Simulation summary

Q: What does DFT-r2SCAN give for monoclinic Au₂Pt₅La₄ (P2/m)?
A: The atomic volume is 23.4 Å³ per atom.

Task: estimate the DFT-r2SCAN result for cubic In₁₂AgLa₄ (Im-3m).
Answer: atomic volume 26.5 Å³ per atom

Task: estimate the DFT-r2SCAN result for tetragonal Al₄RuCaSi₂ (P4/mmm).
Answer: atomic volume 17.8 Å³ per atom

Q: What does DFT-r2SCAN give for tetragonal InLaLi₂O₄ (I-42m)?
A: The atomic volume is 12.5 Å³ per atom.